Calculated properties

Formula, Space group, Method, Calculated E_gap [eV]
LiMgAlAs2, P-4m2, HSE06 hybrid DFT, 1.5